[DD-PBE0] N on O's site in amorphous In-Ga-Zn oxide (In:Ga:Zn = 2:1:1), at an O site originally bonded to Ga at 1.83 Å, Ga at 1.88 Å, In at 2.12 Å, Fermi level at the conduction band minimum, against ½N2 and ½O2 (remark: a learned potential made the glass; not checked against measurements, and a related check on crystals missed; a single hole may be bound too weakly; one site in one model): energy of formation for charge state 0 = 4.73 eV
[optB88-vdW//rev-vdW-DF2] PF2* on Al/Ir-terminated IrAl(110) (remark: the same calculation in rev-vdW-DF2 missed its lab check): formation energy referenced to gas-phase HF, PH3 and H2 = -2.84 eV
[r2SCAN+rVV10//rev-vdW-DF2] Ni(cyclo[CCHCHCHCH]) adsorbed on Si-terminated NiSi2(111) (remark: the same calculation in rev-vdW-DF2 missed its lab check; some starts fell apart, so it may be short-lived): formation energy referenced to solid Ni and gas-phase CH4 and H2 = 5.65 eV
[hybrid DFT (HSE06)] an N vacancy near the interface of Al2O3 on GaN(0001), 0.9 Å into the GaN from interface 2, the N face, (000-1), of GaN against Al2O3, at a site bonded to 1 Al + 3 Ga, Fermi level at the VBM of GaN, against N2 molecules (remark: one site in one model; not converged with the cell's size; not checked against measurements): formation energy for a defect charge of +3 = -1.44 eV
[hybrid DFT (HSE06)] Si vacancy close to the interface of a Si0.75Ge0.25 epilayer pseudomorphically strained to Si(001), 4.8 Å into the Si0.75Ge0.25 from interface 1, at a site bonded to 4 Si, Fermi level at the VBM of Si0.75Ge0.25, against Si (remark: one site in one model; a nearby site is lower; a lower state of another sort isn't counted; includes a wider rearrangement of the stack; not checked against measurements): formation energy for a defect charge of -1 = 4.21 eV
[optB88-vdW//rev-vdW-DF2] atomic B adsorbed on Si-terminated tetragonal WSi2(112) (remark: the same calculation in rev-vdW-DF2 missed its lab check; an adsorbed atom has sunk below the surface): ΔE_form (ref. BH3(g) and H2(g)) = -0.37 eV
[HISS] interstitial H near the interface of Si3N4 on the polar faces of Al0.25Ga0.75N, 5.4 Å into the amorphous Si3N4 from interface 2, the N face, (000-1), of Al0.25Ga0.75N against Si3N4, bonded to 1 N at charge +1, bonded to 1 Si at charge -1, Fermi level at the VBM of Al0.25Ga0.75N, against H2 molecules (remark: one site in one model; not converged with the cell's size; not checked against measurements): formation energy for a defect charge of -1 = 3.79 eV
[optB88-vdW//rev-vdW-DF2] CHC(O)O adsorbed on Ir(111) (remark: the same calculation in rev-vdW-DF2 missed its lab check): formation energy referenced to gas-phase CH4, H2O and H2 = 2.83 eV
[r2SCAN+rVV10//rev-vdW-DF2] SiH2SiH2 bound to the Si-terminated (210) face of TiSi (unit cell with b < c < a) (remark: the same calculation in rev-vdW-DF2 missed its lab check): ΔE_form (ref. SiH4(g) and H2(g)) = -1.70 eV
[DD-PBE0] N_O in amorphous In-Zn oxide (In:Zn = 1:3), n-type limit (EF at the CBM), chemical potentials set by ½N2 and ½O2, original first shell of the O site: Zn at 2.02 Å, In at 2.11, 2.11 and 2.45 Å (remark: a learned potential made the glass; not checked against measurements, and a related check on crystals missed; one site in one model): energy of formation for charge state +1 = 5.54 eV, energy of formation for charge state -1 = 3.89 eV
[RPBE//rev-vdW-DF2] surface-bound Ti(CH3CH(CH3)O)(NH2) on TiN(100) with mixed nitrogen–titanium termination (remark: the same calculation in rev-vdW-DF2 missed its lab check): E_f [Ti(s)/CH4(g)/H2O(g)/NH3(g)/H2(g) references] = 1.35 eV
[hybrid DFT (HSE06)] V_O near the a-ZrO2/a-SiO2 interface, 2.7 Å deep in amorphous ZrO2 measured from interface 1, site bonded to 3 Zr atoms, Fermi level at its own VBM, O2 molecules as reservoir (remark: one site in one model; includes a wider rearrangement of the stack; not converged with the cell's size; a lower structure may be missing; not checked against measurements): formation energy for a defect charge of +2 = -3.53 eV
[HISS] H_i point defect near the interface of a-HfO2 on a-In3GaZn2O8, within amorphous In3GaZn2O8, 3.0 Å off interface 1, attached to 1 O in charge state q = +1, to 1 Hf and 1 Zn in charge state q = -1, electron chemical potential at the VBM of a-In3GaZn2O8, H2 molecules as reference (remark: one site in one model; its depth differs with its charge; not checked against measurements): formation energy for a defect charge of -1 = 4.02 eV
[optB88-vdW//rev-vdW-DF2] Al(iPr-amd)Cl adsorbed on Al-terminated θ-CuAl2(001), iPr-amd: N,N'-diisopropylacetamidinate (remark: the same calculation in rev-vdW-DF2 missed its lab check): E_f [Al(s)/CH4(g)/NH3(g)/HCl(g)/H2(g) references] = 2.66 eV
[r2SCAN+rVV10//rev-vdW-DF2] CH3NC(CH3)(O)NCH3 on the (0001) surface of cobalt (remark: the same calculation in rev-vdW-DF2 missed its lab check): formation energy relative to CH4(g), NH3(g), H2O(g) and H2(g) = 4.59 eV
[rev-vdW-DF2] cyclo[C(CH)CCHCHCH] adsorbed on Si-terminated PtSi(011) (axes b < a < c) (remark: this method missed its lab check): ΔE_form (ref. CH4(g) and H2(g)) = 6.66 eV
[optB88-vdW//rev-vdW-DF2] MoOCp adsorbed on Mo(110) (remark: the same calculation in rev-vdW-DF2 missed its lab check): E_form using solid Mo and CH4, H2O and H2 gases as references = 2.87 eV
[HISS] F_O in amorphous Ga-Zn oxide (Ga:Zn = 5:1), for EF at the conduction band minimum and ½F2 and ½O2 reservoirs, at the oxygen site formerly bound to gallium at 1.81, 1.87 and 1.96 Å (remark: a learned potential made the glass; not checked against measurements; one site in one model; includes a lasting rearrangement of the glass): energy of formation for charge state -1 = -0.16 eV
[DD-PBE0] O-site N dopant in amorphous InGaZnO (In/Ga/Zn = 3/1/2), O site whose first shell was In at 2.08, 2.16, 2.20 and 2.28 Å, electron chemical potential at the CBM, atomic chemical potentials set by ½N2 and ½O2 (remark: a learned potential made the glass; not checked against measurements, and a related check on crystals missed; a single hole may be bound too weakly; one site in one model): energy of formation for charge state 0 = 4.90 eV
[HSE06 (relaxed in HSE06)] interstitial F in amorphous In-Ga-Zn oxide (In:Ga:Zn = 1:1:4), at a site where it rests at charge -1 as a fluoride ion, with F bonded to Zn at 2.07 Å, In at 2.16 Å, Zn at 2.48 Å, Fermi level at the conduction band minimum, against ½F2 (remark: a learned potential made the glass; not checked against measurements; one site in one model): energy of formation for charge state -1 = -3.43 eV
[HSE06 (relaxed in HSE06)] Cl on O's site in amorphous In-Ga-Zn oxide (In:Ga:Zn = 1:3:2), mean over sites, Fermi level at the conduction band minimum, against ½Cl2 and ½O2 (remark: a learned potential made the glass; not checked against measurements): energy of formation for charge state +1 = 2.59 eV
[r2SCAN+rVV10//rev-vdW-DF2] atomic N adsorbed on Ru(0001) precovered with 1.3 PhEt per nm², 1.59 nm² cell, PhEt: ethylbenzene (remark: the same calculation in rev-vdW-DF2 missed its lab check on clean surfaces): ΔE_form (ref. NH3(g) and H2(g)) = -0.39 eV
[HSE06 (relaxed in HSE06)] interstitial molecular O2 in amorphous InGaZnO4, next to a void, where at charge 0 it settles as triplet-state O2, both O atoms lacking metal bonds, Fermi level at the bottom of the conduction band, O2 gas as the reference state (remark: a learned potential made the glass; not checked against measurements, and a related check on crystals missed; without dispersion; one site in one model): energy of formation for charge state 0 = 1.12 eV, energy of formation for charge state -1 = 0.04 eV, energy of formation for charge state -2 = -0.12 eV
[HISS] an interstitial N2 molecule in amorphous Ga-Zn oxide (Ga:Zn = 1:5), at a site beside a void where it rests at charge 0 as an N2 molecule, with N bonded to no metal, and N bonded to Zn at 2.39 Å, Fermi level at the conduction band minimum, against N2 gas (remark: a learned potential made the glass; not checked against measurements; without dispersion; one site in one model): energy of formation for charge state 0 = 0.59 eV
[HSE06 (relaxed in HSE06)] fluorine interstitial defect in amorphous In-Ga-Zn oxide of metal composition In:Ga:Zn = 3:2:1, at a site where it rests at charge -1 as a fluoride ion, with F bonded to In at 2.11 Å, Zn at 2.23 Å, In at 2.28 Å, Zn at 2.37 Å, Fermi level at the conduction band minimum, against ½F2 (remark: a learned potential made the glass; not checked against measurements; one site in one model): energy of formation for charge state -1 = -2.56 eV
[r2SCAN+rVV10//rev-vdW-DF2] Al(N(CH3)3) adsorbed on Pt(111) (remark: the same calculation in rev-vdW-DF2 missed its lab check): E_form using solid Al and CH4, NH3 and H2 gases as references = -1.05 eV
[hybrid DFT (HSE06)] interstitial O2 in amorphous InGaZnO_x (In:Ga:Zn = 5:1:6), at a site beside a void where it rests at charge 0 as a triplet O2 molecule, with O bonded to In at 2.64 Å, and O bonded to Zn at 2.29 Å, Zn at 2.38 Å, Fermi level at the conduction band minimum, against O2 gas (remark: a learned potential made the glass; not checked against measurements, and a related check on crystals missed; without dispersion; one site in one model; includes a lasting rearrangement of the glass): energy of formation for charge state -1 = 0.75 eV, energy of formation for charge state -2 = -0.08 eV
[hybrid DFT (HSE06)] V_O near the a-Al2O3/a-InGaZn4O7 interface, 3.0 Å deep in a-Al2O3 from interface 2, bonded to 3 Al, for EF at the valence band edge of a-InGaZn4O7 and O2 molecules as the reservoir (remark: one site in one model; includes a wider rearrangement of the stack; not converged with the cell's size; a lower structure may be missing; not checked against measurements): formation energy for a defect charge of +2 = -0.04 eV
[DFT (r2SCAN)] Cl_O in amorphous In-Zn oxide (In:Zn = 1:1), n-type limit (EF at the CBM), chemical potentials set by ½Cl2 and ½O2, original first shell of the O site: Zn at 1.93 Å, In at 2.11, 2.13 and 2.62 Å (remark: a learned potential made the glass; not checked against measurements; one site in one model; includes a lasting rearrangement of the glass): energy of formation for charge state +1 = 0.70 eV
[optB88-vdW//rev-vdW-DF2] CCHCHCHCCHCHC on the (111) surface of rhodium (remark: the same calculation in rev-vdW-DF2 missed its lab check): ΔE_form (ref. CH4(g) and H2(g)) = 7.66 eV
[DFT (r2SCAN)] an O vacancy near the interface of Al2O3 on 4H-SiC(0001), 0.8 Å into the amorphous Al2O3 from interface 1, the Si face, (0001), of 4H-SiC against Al2O3, at a site bonded to 1 Al + 1 Si, Fermi level at the VBM of 4H-SiC, against O2 molecules (remark: one site in one model; a lower structure may be missing; not checked against measurements): formation energy for a defect charge of +2 = 4.43 eV
[rev-vdW-DF2] SiH2Br adsorbed on the (10-12) facet of NbSi2 with Si as the terminating layer (remark: this method missed its lab check; some starts fell apart, so it may be short-lived): formation energy referenced to gas-phase SiH4, HBr and H2 = -1.84 eV